## Pd₂Si (space group P6̄2m, hexagonal), free-standing (0001) nanofilm (thickness 0.19 nm), 1 atomic layer, both faces Pd/Si-terminated and cut 1.75 Å above the next Pd/Si layer, 300 K, current along [11-20]
RPBE on rescaled r2SCAN geometries results
remark: not checked against measurements
ballistic conductance per unit width: 3.28 G₀/nm
ballistic conductance per unit area: 1.29 ×10¹⁵ S/m²
ratio of ballistic conductance per cross-sectional area to that of the bulk: 3.59
relative conductivity σ/σ_bulk (constant-τ approximation, same τ for both): 4.07

## Pt (space group Fm3̄m, cubic), free-standing (111) nanofilm (thickness 0.68 nm), 3 atomic layers, with 7.5 Cl atoms/nm² adsorbed in an ordered layer on the top face, 300 K, current along [1-21]
PBEsol + non-self-consistent spin-orbit coupling results
remark: not checked against measurements; the adsorbed atoms are so close that they probably repel and overlap
ballistic conductance per unit width for a Fermi level shift of -0.2 eV: 12.1 G₀/nm
ballistic conductance per unit width for a Fermi level shift of -0.1 eV: 12.4 G₀/nm
ballistic conductance per unit width for a Fermi level shift of +0.1 eV: 11.6 G₀/nm
ballistic conductance per unit width for a Fermi level shift of +0.2 eV: 10.8 G₀/nm

## TaN (space group Fm-3m), free-standing 2.2 nm thick (100) film, 10 atomic layers, 300 K, current along [011]
r2SCAN results
remark: not checked against measurements
ballistic conductance per unit width: 31.9 G₀/nm
ballistic conductance per unit area: 1.12 ×10¹⁵ S/m²
ratio of ballistic conductance per cross-sectional area to that of the bulk: 0.682
relative conductivity σ/σ_bulk (constant-τ approximation, same τ for both): 0.515

## Al3Ir (space group P63/mmc), free-standing 1.16 nm thick (0001) film, 9 atomic layers, both faces Al-terminated and cut 1.32 Å above the next Al/Ir layer, 300 K, current along [1-100]
PBEsol on rescaled r2SCAN geometries results
remark: not checked against measurements
ballistic conductance per unit width for a Fermi level shift of -0.2 eV: 6.89 G₀/nm
ballistic conductance per unit width for a Fermi level shift of -0.1 eV: 6.62 G₀/nm
ballistic conductance per unit width for a Fermi level shift of +0.1 eV: 5.53 G₀/nm
ballistic conductance per unit width for a Fermi level shift of +0.2 eV: 5.63 G₀/nm

## Ir (space group Fm3̄m, cubic), free-standing (100) nanofilm (thickness 5.01 nm), 26 atomic layers, 300 K, current along [001]
r2SCAN results
remark: not checked against measurements
ballistic conductance per unit width: 111 G₀/nm
ballistic conductance per unit area: 1.71 ×10¹⁵ S/m²
ratio of ballistic conductance per cross-sectional area to that of the bulk: 0.845
relative conductivity σ/σ_bulk (constant-τ approximation, same τ for both): 0.717

## Pt₂Si (space group I4/mmm, tetragonal), free-standing (112) nanofilm (thickness 1.22 nm), 6 atomic layers, 300 K, current along [1-10]
RPBE on rescaled r2SCAN geometries results
remark: not checked against measurements
ballistic conductance per unit width: 6.40 G₀/nm
ballistic conductance per unit area: 0.401 ×10¹⁵ S/m²
ratio of ballistic conductance per cross-sectional area to that of the bulk: 0.753
relative conductivity σ/σ_bulk (constant-τ approximation, same τ for both): 0.474

## Nb₃Al (space group Pm3̄n, cubic), free-standing (100) nanofilm (thickness 0.98 nm), 7 atomic layers, both faces Al/Nb-terminated, 300 K, current along the more conductive in-plane <100> axis
PBEsol + non-self-consistent spin-orbit coupling on rescaled r2SCAN geometries results
remark: not checked against measurements; functionals differ widely on its moments
ballistic conductance per unit width for a Fermi level shift of -0.2 eV: 5.41 G₀/nm
ballistic conductance per unit width for a Fermi level shift of -0.1 eV: 5.94 G₀/nm
ballistic conductance per unit width for a Fermi level shift of +0.1 eV: 4.79 G₀/nm
ballistic conductance per unit width for a Fermi level shift of +0.2 eV: 4.85 G₀/nm

## Rh (space group Fm3̄m, cubic), free-standing (110) nanofilm (thickness 1.21 nm), 9 atomic layers, with 9.8 H atoms/nm² adsorbed in an ordered layer on the top face, 300 K, current along [1-10]
RPBE on rescaled r2SCAN geometries results
remark: not checked against measurements; functionals differ widely on its moments
ballistic conductance per unit width for a Fermi level shift of -0.2 eV: 24.9 G₀/nm
ballistic conductance per unit width for a Fermi level shift of -0.1 eV: 23.9 G₀/nm
ballistic conductance per unit width for a Fermi level shift of +0.1 eV: 24.2 G₀/nm
ballistic conductance per unit width for a Fermi level shift of +0.2 eV: 27.2 G₀/nm

## TaC (space group Fm-3m), free-standing 1.11 nm thick (110) film, 7 atomic layers, 300 K, current along [1-10]
r2SCAN results
remark: not checked against measurements
ballistic conductance per unit width for a Fermi level shift of -0.2 eV: 8.40 G₀/nm
ballistic conductance per unit width for a Fermi level shift of -0.1 eV: 8.45 G₀/nm
ballistic conductance per unit width for a Fermi level shift of +0.1 eV: 8.94 G₀/nm
ballistic conductance per unit width for a Fermi level shift of +0.2 eV: 8.76 G₀/nm

## AuAl2 (space group Fm-3m), free-standing 0.35 nm thick (111) film, 3 atomic layers, both faces Al-terminated and cut 0.87 Å above the next Au layer, 300 K, current along [10-1]
r2SCAN results
remark: not checked against measurements
ballistic conductance per unit width for a Fermi level shift of -0.2 eV: 4.63 G₀/nm
ballistic conductance per unit width for a Fermi level shift of -0.1 eV: 4.62 G₀/nm
ballistic conductance per unit width for a Fermi level shift of +0.1 eV: 4.53 G₀/nm
ballistic conductance per unit width for a Fermi level shift of +0.2 eV: 4.05 G₀/nm

## CuAl2 (space group I4/mcm), free-standing 0.57 nm thick (110) film, 5 atomic layers, both faces Al-terminated and cut 1.35 Å above the next Al layer, with 4.9 Cl atoms/nm² adsorbed in an ordered layer on the top face, 300 K, current along [1-1-1]
PBEsol on rescaled r2SCAN geometries results
remark: not checked against measurements
ballistic conductance per unit width for a Fermi level shift of +0.2 eV: 4.11 G₀/nm

## Ni₂Al₃ (space group P3̄m1, trigonal), free-standing (112̄0) nanofilm (thickness 0.2 nm), 1 atomic layer, 300 K, current along [1-100]
RPBE on rescaled r2SCAN geometries results
remark: not checked against measurements
ballistic conductance per unit width for a Fermi level shift of -0.2 eV: 2.10 G₀/nm
ballistic conductance per unit width for a Fermi level shift of -0.1 eV: 2.70 G₀/nm
ballistic conductance per unit width for a Fermi level shift of +0.1 eV: 2.99 G₀/nm
ballistic conductance per unit width for a Fermi level shift of +0.2 eV: 2.94 G₀/nm

## Re (space group P6₃/mmc, hexagonal), free-standing (0001) nanofilm (thickness 1.34 nm), 6 atomic layers, 300 K, current along [11-20]
PBEsol on rescaled r2SCAN geometries results
remark: not checked against measurements
ballistic conductance per unit width for a Fermi level shift of -0.2 eV: 25.0 G₀/nm
ballistic conductance per unit width for a Fermi level shift of -0.1 eV: 22.8 G₀/nm
ballistic conductance per unit width for a Fermi level shift of +0.1 eV: 18.7 G₀/nm
ballistic conductance per unit width for a Fermi level shift of +0.2 eV: 16.7 G₀/nm

## RuAl (space group Pm3̄m, cubic), free-standing (110) nanofilm (thickness 4.01 nm), 19 atomic layers, 300 K, current along [001]
PBEsol + non-self-consistent spin-orbit coupling on rescaled r2SCAN geometries results
remark: not checked against measurements; a slightly lower magnetic state may exist
ballistic conductance per unit width for a Fermi level shift of -0.2 eV: 63.9 G₀/nm
ballistic conductance per unit width for a Fermi level shift of -0.1 eV: 63.8 G₀/nm
ballistic conductance per unit width for a Fermi level shift of +0.1 eV: 56.8 G₀/nm
ballistic conductance per unit width for a Fermi level shift of +0.2 eV: 51.6 G₀/nm

## TaAs (space group I4₁md, tetragonal), free-standing (001) nanofilm (thickness 1.17 nm), 8 atomic layers, unlike faces with the top one Ta-terminated, with 8.4 N atoms/nm² adsorbed in an ordered layer on the top face, 300 K, current along the more conductive in-plane <100> axis
PBEsol + non-self-consistent spin-orbit coupling on rescaled r2SCAN geometries results
remark: not checked against measurements
ballistic conductance per unit width: 5.64 G₀/nm
ballistic conductance per unit area: 0.375 ×10¹⁵ S/m²
ratio of ballistic conductance per cross-sectional area to that of the bulk: 11.4
relative conductivity σ/σ_bulk (constant-τ approximation, same τ for both): 10.3

## HfN (space group Fm3̄m, cubic), free-standing (100) nanofilm (thickness 2.93 nm), 13 atomic layers, 300 K, current along [001]
PBEsol on rescaled r2SCAN geometries results
remark: not checked against measurements
ballistic conductance per unit width: 35.9 G₀/nm
ballistic conductance per unit area: 0.955 ×10¹⁵ S/m²
ratio of ballistic conductance per cross-sectional area to that of the bulk: 0.886
relative conductivity σ/σ_bulk (constant-τ approximation, same τ for both): 0.802

## PdSi (space group Pnma), free-standing 0.69 nm thick (010) film, 4 atomic layers, 300 K, current along [100]
RPBE on rescaled r2SCAN geometries results
remark: not checked against measurements
ballistic conductance per unit width for a Fermi level shift of -0.2 eV: 4.39 G₀/nm
ballistic conductance per unit width for a Fermi level shift of -0.1 eV: 4.72 G₀/nm
ballistic conductance per unit width for a Fermi level shift of +0.1 eV: 4.93 G₀/nm
ballistic conductance per unit width for a Fermi level shift of +0.2 eV: 4.80 G₀/nm

## ZrSi₂ (space group Cmcm, orthorhombic), free-standing (010) nanofilm (thickness 3.96 nm), 26 atomic layers, both faces Si-terminated and cut 2.14 Å above the next Zr layer, 300 K, current along [001]
PBEsol + non-self-consistent spin-orbit coupling on rescaled r2SCAN geometries results
remark: not checked against measurements
ballistic conductance per unit width for a Fermi level shift of -0.2 eV: 19.3 G₀/nm
ballistic conductance per unit width for a Fermi level shift of -0.1 eV: 19.7 G₀/nm
ballistic conductance per unit width for a Fermi level shift of +0.1 eV: 19.3 G₀/nm
ballistic conductance per unit width for a Fermi level shift of +0.2 eV: 19.2 G₀/nm

## NbAs (space group I41md), free-standing 1.13 nm thick (112) film, 10 atomic layers, unlike faces with the top one Nb-terminated, with 3.2 F atoms/nm² adsorbed in an ordered layer on the top face, 300 K, current along [11-1]
PBEsol on rescaled r2SCAN geometries results
remark: not checked against measurements; functionals differ widely on its moments
ballistic conductance per unit width: 3.02 G₀/nm
ballistic conductance per unit area: 0.208 ×10¹⁵ S/m²
ratio of ballistic conductance per cross-sectional area to that of the bulk: 6.40
relative conductivity σ/σ_bulk (constant-τ approximation, same τ for both): 3.68
ballistic conductance normalized to the clean-film value in the same crystallographic direction: 1.07

## Cu2Al3 (space group P-3m1), free-standing 0.43 nm thick (10-10) film, 4 atomic layers, both faces Al-terminated, 300 K, current along [1-210]
RPBE on rescaled r2SCAN geometries results
remark: not checked against measurements
ballistic conductance per unit width for a Fermi level shift of -0.2 eV: 6.80 G₀/nm
ballistic conductance per unit width for a Fermi level shift of -0.1 eV: 6.76 G₀/nm
ballistic conductance per unit width for a Fermi level shift of +0.1 eV: 6.20 G₀/nm
ballistic conductance per unit width for a Fermi level shift of +0.2 eV: 5.16 G₀/nm

## Ti (space group P6₃/mmc, hexagonal), free-standing (0001) nanofilm (thickness 1.16 nm), 5 atomic layers, 300 K, current along [11-20]
PBEsol on rescaled r2SCAN geometries results
remark: not checked against measurements; functionals differ widely on its moments
ballistic conductance per unit width: 14.3 G₀/nm
ballistic conductance per unit area: 0.966 ×10¹⁵ S/m²
ratio of ballistic conductance per cross-sectional area to that of the bulk: 1.48
relative conductivity σ/σ_bulk (constant-τ approximation, same τ for both): 1.33

## Al₂Sc (space group Fd3̄m, cubic), free-standing (100) nanofilm (thickness 1.07 nm), 11 atomic layers, both faces Al-terminated, 300 K, current along the more conductive in-plane <110> axis
RPBE on rescaled r2SCAN geometries results
remark: not checked against measurements
ballistic conductance per unit width for a Fermi level shift of -0.2 eV: 4.75 G₀/nm
ballistic conductance per unit width for a Fermi level shift of -0.1 eV: 5.26 G₀/nm
ballistic conductance per unit width for a Fermi level shift of +0.1 eV: 5.36 G₀/nm
ballistic conductance per unit width for a Fermi level shift of +0.2 eV: 5.80 G₀/nm

## Ag (space group Fm3̄m, cubic), free-standing (111) nanofilm (thickness 0.71 nm), 3 atomic layers, with 6.9 H atoms/nm² adsorbed in an ordered layer on the top face, 300 K, current along [10-1]
r2SCAN results
remark: not checked against measurements; the adsorbed layer is unstable against desorbing as molecules
ballistic conductance per unit width: 4.68 G₀/nm
ballistic conductance per unit area: 0.510 ×10¹⁵ S/m²
ratio of ballistic conductance per cross-sectional area to that of the bulk: 0.562
relative conductivity σ/σ_bulk (constant-τ approximation, same τ for both): 0.398
ballistic conductance normalized to the clean-film value in the same crystallographic direction: 0.533

## Os₂Al₃ (space group I4/mmm, tetragonal), free-standing (110) nanofilm (thickness 1.76 nm), 8 atomic layers, 300 K, current along [1-10]
PBEsol + non-self-consistent spin-orbit coupling on rescaled r2SCAN geometries results
remark: not checked against measurements
ballistic conductance per unit width: 10.9 G₀/nm
ballistic conductance per unit area: 0.482 ×10¹⁵ S/m²
ratio of ballistic conductance per cross-sectional area to that of the bulk: 0.870
relative conductivity σ/σ_bulk (constant-τ approximation, same τ for both): 0.438